A (01-1)-oriented surface of scandium vanadate (#2) (on: cation) was studied in r²SCAN, where its E_ads(H2O) on a metal or metalloid ion equals -1.60 eV, its E_ads(NH3) on a metal or metalloid ion equals -1.60 eV and its cation-site adsorption energy of H2O relative to that of NH3 equals -0.01 eV. A (21-31)-oriented surface of La6O12W (#148) was studied in r²SCAN (remark: on (21−31), nearest to O), where its activation barrier Ea for dissociative adsorption of H2(g) calculated with the r2SCAN functional equals 0.46 eV, its r2SCAN activation energy for dissociation of adsorbed H2 equals 0.56 eV and its transition-state energy ETS for dissociative adsorption of H2 (r²SCAN) equals 0.46 eV. Within RPBE, a (10-12)-oriented surface of AcBeGe (#194) is found to have a RPBE-calculated carbon adsorption energy ΔE_C* of 2.43 eV. ordered Mg0.5Zn0.5As (#14) was studied in r2SCAN+rVV10, where its shear modulus equals 32 GPa and its Young modulus equals 83 GPa.